First-principles data

Formula, Space group, System, Functional, Strain normal to the (0001) plane [%]
trigonal In3Ag6Au5, "P3m1, no. 156", biaxially strained by -0.75% in the (0001) plane, DFT-PBEsol, 0.863